Calculated properties

LiO2Sc (R-3m, #166)
functional: DFT-r2SCAN
bulk modulus: 117 GPa

Rh3Sn7 (Im-3m, #229), (111)-oriented surface
functional: DFT-r2SCAN
adsorption energy of H by r2SCAN: 0.038 eV
adsorption energy of CO by r2SCAN: -1.52 eV
adsorption energy of H less that of CO by r2SCAN: 1.56 eV

InY2 (Pnma, #62)
functional: DFT-r2SCAN
magnetic moment: 0.29 μB per atom

CMg2 (Fm-3m, #225), point defect Vac_{C}
functional: a hydrogen-like model (on r²SCAN's band mass)
remark: a hydrogen-like estimate
distance of the anion vacancy's deepest level from a band edge, by DD-RSH-CAM: 0.07 eV
defect's donor level by DD-RSH-CAM, below the conduction-band bottom: 0.02 eV